First-principles data

r2SCAN+rVV10 run on amorphous WO3 with 4.1 OH per nm² (a model of tungsten's native oxide), carrying the product of O-H* + MoO2Cl2 → O-MoO2Cl* + HCl, reaction MoO2Cl* + H2 → MoHO2* + HCl, A = 1.46 nm² per cell (remark: one patch of a glass that a learned potential made; the precursor's own reaction is doubtful) finished: H–Cl separation at the saddle point for the bond that forms = 1.52 angstrom, Mo–H separation at the saddle point for the bond that forms = 1.84 angstrom, H-H distance at the transition state, for a bond that the reaction breaks = 1.05 angstrom, Mo–Cl separation at the saddle point for the bond that breaks = 2.76 angstrom, lower limit on the imaginary-mode wavenumber at the TS = 394 cm-1, zero-point correction to the activation energy measured from the separated reactants = 0.08 eV
r2SCAN+rVV10 run on Ge(100)-(2×1), with one SH and one H on each dimer, and every SH on the same side of the row, reaction S-H* + MoO2Cl2 → S-MoO2Cl* + HCl (first ligand exchange), 1.28 nm² cell finished: R(H-Cl) in the transition-state geometry, new bond = 1.51 angstrom, R(Mo-S) in the transition-state geometry, new bond = 2.50 angstrom, R(S-H) in the transition-state geometry, bond broken = 1.67 angstrom, R(Mo-Cl) in the transition-state geometry, bond broken = 2.66 angstrom, lower bound on ν‡ (imaginary mode, absolute value) = 375 cm-1
r2SCAN+rVV10 run on hydrogen-terminated (100) surface of Si0.5Ge0.5 (2×1 reconstruction, one H per dimer atom), reaction Si-H* + ZrCl4 → Si-ZrCl3* + HCl (ligand exchange on a hydrogen-ended surface), A = 1.22 nm² per surface cell (remark: one random arrangement of the alloy) finished: R(H-Cl) in the transition-state geometry, new bond = 1.35 angstrom, R(Zr-Si) in the transition-state geometry, new bond = 2.76 angstrom, R(Si-H) in the transition-state geometry, bond broken = 2.27 angstrom, R(Zr-Cl) in the transition-state geometry, bond broken = 2.80 angstrom, lower bound on ν‡ (imaginary mode, absolute value) = 270 cm-1
r2SCAN+rVV10 run on a-SiO2 with an OH site density of 4.1 sites/nm², reaction O-H* + GaCl3 → O-GaCl2* + HCl, A = 1.45 nm² per cell (remark: one patch of a glass that a learned potential made; the reference surface relaxed to a lower form; the slab has a lower form) finished: H–Cl separation at the saddle point for the bond that forms = 1.42 angstrom, Ga–O separation at the saddle point for the bond that forms = 1.86 angstrom, O–H separation at the saddle point for the bond that breaks = 1.38 angstrom, Ga–Cl separation at the saddle point for the bond that breaks = 2.49 angstrom, lower limit on the imaginary-mode wavenumber at the TS = 120 cm-1, zero-point correction to the activation energy measured from the separated reactants = -0.09 eV
r2SCAN+rVV10 run on α-phase Al2O3(0001) surface after hydroxylation, with an areal density of bridging OH of 15.3 nm⁻², reaction O-H* + WCl5 → O-WCl4* + HCl (first ligand exchange), A = 1.37 nm² per surface cell (remark: the saddle covers only part of the step) finished: R(H-Cl) in the transition-state geometry, new bond = 2.05 angstrom, R(W-O) in the transition-state geometry, new bond = 1.83 angstrom, R(O-H) in the transition-state geometry, bond broken = 0.99 angstrom, R(W-Cl) in the transition-state geometry, bond broken = 2.43 angstrom, lower bound on ν‡ (imaginary mode, absolute value) = 725 cm-1
r2SCAN+rVV10 run on otherwise H-covered Si(001)-2×1, reaction Cl* + H* → HCl(g) (recombinative desorption; both atoms leave one Si atom) with both atoms from the first of two neighbouring top atoms that aren't dimerised (SiH-Cl and GeH-H), 2.36 nm² cell finished: R(H-Cl) in the transition-state geometry, new bond = 1.46 angstrom, R(Si-H) in the transition-state geometry, bond broken = 1.77 angstrom, R(Si-Cl) in the transition-state geometry, bond broken = 2.89 angstrom, lower bound on ν‡ (imaginary mode, absolute value) = 167 cm-1
r2SCAN+rVV10 run on monoclinic ZrO2(-111) ALD starting surface with 4.5 bridging hydroxyls (OH) per nm², reaction O-H* + TiCl4 → O-TiCl3* + HCl (first ligand exchange), A = 1.33 nm² per surface cell finished: R(H-Cl) in the transition-state geometry, new bond = 1.80 angstrom, R(Ti-O) in the transition-state geometry, new bond = 1.83 angstrom, R(O-H) in the transition-state geometry, bond broken = 1.06 angstrom, R(Ti-Cl) in the transition-state geometry, bond broken = 3.25 angstrom, lower bound on ν‡ (imaginary mode, absolute value) = 97 cm-1
r2SCAN+rVV10 run on a-HfO2 with an OH site density of 6.7 sites/nm², reaction O-H* + BCl3 → O-BCl2* + HCl, A = 1.19 nm² per cell (remark: one patch of a glass that a learned potential made; the saddle covers only an earlier part of the step) finished: H–Cl separation at the saddle point for the bond that forms = 2.57 angstrom, B–O separation at the saddle point for the bond that forms = 1.35 angstrom, O–H separation at the saddle point for the bond that breaks = 0.97 angstrom, B–Cl separation at the saddle point for the bond that breaks = 2.35 angstrom, lower limit on the imaginary-mode wavenumber at the TS = 139 cm-1